DFT results

| Crystal | Symmetry | Theory | Volume per atom [Å³/atom] |
|---|---|---|---|
| WAu6Sn | P4/mmm | DFT (r2SCAN) | 18.0 |